Calculated properties

CoNi3 (space group No. 166), +0.8% (0001) biaxial strain
functional: DFT (LDA)
theoretical energy band gap: 0.00 eV

Hg3PClI2 (space group No. 6)
functional: PET-MAD-S 1.6 (machine-learned potential)
softest optical mode frequency at q = 0 (negative if unstable): 22.85 cm^-1

NbWSSe3 (space group No. 156), -0.8% (0001) biaxial strain
functional: BEEF-vdW
cell volume per atom: 22.0 Å³ per atom

SrTiPt2Ga (space group I-4m2)
functional: DFT-r2SCAN
cell volume per atom: 20.1 Å³ per atom

TiMo4AlC2 (space group No. 187)
functional: r²SCAN+SOC
E_form: -0.16 eV/atom

AlTiZnGa (space group No. 47)
functional: DFT-HSE06
remark: without LO-TO splitting
maximum zone-center phonon frequency (no LO-TO splitting): 340 cm^-1

Ge3Si (space group R3m), -1% biaxial strain in the (0001) plane
functional: DFT-HSE06
theoretical energy band gap: 0.94 eV

La2Ru2GeSi (space group No. 99)
functional: DFT-r2SCAN
ρ(300 K): 65.5 μΩ·cm